{"formula": "orthorhombic SrNiO2", "sg": "Cmcm", "xc": "r2SCAN+U", "ΔE_f [eV per atom]": -2.0}
{"formula": "trigonal cesium silver antimony bromide", "sg": "P-3m1", "xc": "r2SCAN+rVV10", "ΔE_f [eV per atom]": -1.2}
{"formula": "cubic calcium fluoride", "xc": "r²SCAN", "ΔE_f [eV per atom]": -4.2, "lab value": "formation enthalpy = -290.3 kcal/mol"}
{"formula": "NaPtZn", "sg": "P4/nmm", "xc": "r²SCAN", "ΔE_f [eV per atom]": -0.3}
{"formula": "tetragonal La2ZnO4", "sg": "I4/mmm", "xc": "r²SCAN", "ΔE_f [eV per atom]": -3.0}
{"formula": "rhombohedral Ba3Ag2Ge2Te", "sg": "R-3m", "xc": "PBEsol", "ΔE_f [eV per atom]": -0.7}
{"formula": "PdPtP4", "sg": "P21/c", "xc": "r²SCAN", "ΔE_f [eV per atom]": -0.6}
{"formula": "NaZn2ScS4", "sg": "Pmn21", "xc": "r²SCAN", "ΔE_f [eV per atom]": -1.3}
{"formula": "tetragonal MgTlBiH", "sg": "P4/nmm", "xc": "r²SCAN", "ΔE_f [eV per atom]": -0.1}
{"formula": "orthorhombic YbAg2", "sg": "Imma", "xc": "r²SCAN", "ΔE_f [eV per atom]": -0.3}
{"formula": "monoclinic lithium azide", "sg": "C2/m", "xc": "r²SCAN", "ΔE_f [eV per atom]": -0.2}
{"formula": "monoclinic RbAsSe2", "sg": "Cc", "xc": "r2SCAN+rVV10", "ΔE_f [eV per atom]": -0.7}
{"formula": "tetragonal NaMnBeGe2", "sg": "P4/nmm", "xc": "r²SCAN", "ΔE_f [eV per atom]": 0.0}
{"formula": "monoclinic CsBiF4", "sg": "P21/c", "xc": "rev-vdW-DF2", "ΔE_f [eV per atom]": -2.7}
{"formula": "monoclinic Tl3LaCu2S4", "sg": "C2/m", "xc": "r2SCAN+rVV10", "ΔE_f [eV per atom]": -0.9}
{"formula": "hexagonal Nd5Sb3", "sg": "P63/mcm", "xc": "r2SCAN+rVV10", "ΔE_f [eV per atom]": -1.2}